## V_Ga near the interface of pseudomorphic Al0.25Ga0.75N on GaN(0001), 1.6 Å into the GaN from interface 2, the N face, (000-1), of GaN against Al0.25Ga0.75N, at a site bonded to 4 N, Fermi level at the VBM of GaN, against α-Ga
r2SCAN results
remark: one site in one model; a broken-symmetry spin state; not checked against measurements
formation energy (charge +1): 7.44 eV

## TaCl adsorbed on the Si-terminated TaSi2(10-12) surface precovered with 15.7 Si atoms/nm², supercell area of 1.53 nm²
rev-vdW-DF2 results
remark: this method missed its lab check on clean surfaces; an adsorbed state may be short-lived; the layer has a lower arrangement that the search missed; the layer is metastable
formation energy (against Ta(s), HCl(g) and H2(g)): -2.32 eV

## O_i near the a-SiO2/a-InGaZnO4 interface, 1.2 Å into the amorphous InGaZnO4 from interface 1, bonded to 1 In + 1 O at charge +2, bonded to 2 Ga + 1 In at charge -2, Fermi level at the VBM of amorphous InGaZnO4, against O2 molecules
HISS results
remark: one site in one model; not converged with the cell's size; not checked against measurements
formation energy (charge -2): 6.01 eV

## O_i defect in amorphous In-Ga oxide, cation ratio In:Ga = 1:5, at a site where it rests at charge 0 as a peroxide ion, with O bonded to Ga at 1.87 Å, Ga at 2.12 Å, and O bonded to Ga at 1.89 Å, Fermi level at the conduction band minimum, against ½O2
DD-PBE0 results
remark: a learned potential made the glass; not checked against measurements, and a related check on crystals missed; one site in one model
formation energy (charge 0): 1.23 eV

## RhCl(CO) adsorbed on the Rh (100) facet
optB88-vdW//rev-vdW-DF2 results
remark: the same calculation in rev-vdW-DF2 missed its lab check
formation energy (against Rh(s), CH4(g), H2O(g), HCl(g) and H2(g)): -0.12 eV

## interstitial oxygen near the interfaces of a HfO2/SiO2 bilayer dielectric on Si(110), 0.0 Å into the amorphous SiO2 from interface 1, the upper (110) face of Si against SiO2, bonded to 2 Si at charge +2, bonded to 2 Si at charge 0, Fermi level at the VBM of Si, against O2 molecules
r2SCAN results
remark: one site in one model; its rebonding leaves an atom further out short of a bond; a charge may be bound only by the small cell; not checked against measurements
formation energy (charge +2): -2.47 eV

## Hf(CH2)(CH3)Cp2 adsorbed on Si-terminated HfSi(210) (axes b < c < a)
RPBE//rev-vdW-DF2 results
remark: the same calculation in rev-vdW-DF2 missed its lab check
formation energy (against Hf(s), CH4(g) and H2(g)): 13.24 eV

## HCO(ad) on an Ir(111) slab preloaded with 1.9 acac ligands per nm², 1.61 nm² cell, acac: acetylacetonate
RPBE//rev-vdW-DF2 results
remark: the same calculation in rev-vdW-DF2 missed its lab check on clean surfaces
formation energy (against CH4(g), H2O(g) and H2(g)): 1.81 eV

## atomic N adsorbed on Ru(0001) precovered with 1.9 chd per nm², 1.59 nm² cell, chd: 1,3-cyclohexadiene
r2SCAN+rVV10//rev-vdW-DF2 results
remark: the same calculation in rev-vdW-DF2 missed its lab check on clean surfaces
formation energy (against NH3(g) and H2(g)): -0.19 eV

## CH2 adsorbed on Si-terminated NiSi2(111) precovered with 3.5 CH3 per nm², 1.15 nm² cell
optB88-vdW//rev-vdW-DF2 results
remark: the same calculation in rev-vdW-DF2 missed its lab check on clean surfaces
formation energy (against CH4(g) and H2(g)): 1.05 eV
change in adsorption energy from the clean surface (positive if weaker): -0.01 eV

## ZnF adsorbed on the Pt (111) facet
optB88-vdW//rev-vdW-DF2 results
remark: the same calculation in rev-vdW-DF2 missed its lab check
formation energy (against Zn(s), HF(g) and H2(g)): -1.33 eV

## Si-site vacancy near SiO2 on Si(001), model #3, on the Si side, 4.9 Å from interface 1, site with 4 Si nearest neighbors, Fermi level at the Si valence band maximum, Si reservoir
r2SCAN results
remark: one site in one model; not checked against measurements
formation energy (charge +2): 3.86 eV
formation energy (charge +1): 3.57 eV
formation energy (charge -2): 4.60 eV

## O_i near the a-HfO2/1L-WS2 interface, 0.1 Å into the monolayer WS2 from interface 1, bonded to 1 S at charge 0, bonded to 1 H + 1 Hf at charge -2, Fermi level at the VBM of monolayer WS2, against O2 molecules
HISS results
remark: one site in one model; the defect moves or rebonds away from this site; not checked against measurements
formation energy (charge -2): 1.77 eV

## vacant oxygen site near the boundary between amorphous SiO2 and the (-201) face of β-phase Ga2O3, 1.0 Å into the β-Ga2O3 from interface 1, at a site bonded to 3 Ga + 1 Si, Fermi level at the VBM of β-Ga2O3, against O2 molecules
r2SCAN results
remark: one site in one model; not converged with the cell's size; not checked against measurements
formation energy (charge +2): 0.65 eV

## vacant Si site near the interface of SiO2 on 4H-SiC(11-20), 6.8 Å into the 4H-SiC from interface 1, at a site bonded to 4 C, Fermi level at the VBM of 4H-SiC, against Si
r2SCAN results
remark: one site in one model; the defect moves or rebonds away from this site; not checked against measurements
formation energy (charge +2): 4.76 eV
formation energy (charge +1): 5.58 eV
formation energy (charge 0): 7.31 eV

## near-interface V_Al, Si3N4 on the polar faces of Al0.25Ga0.75N, 5.8 Å into the Al0.25Ga0.75N from interface 1, the metal face, (0001), of Al0.25Ga0.75N against Si3N4, at a site bonded to 4 N, Fermi level at the VBM of Al0.25Ga0.75N, against fcc Al
HSE06 results
remark: one site in one model; the defect moves or rebonds away from this site; a hybrid's energy for a metal is a doubtful reference; not checked against measurements
formation energy (charge +4): 6.34 eV
formation energy (charge +3): 6.44 eV
formation energy (charge +2): 7.62 eV
formation energy (charge +1): 8.65 eV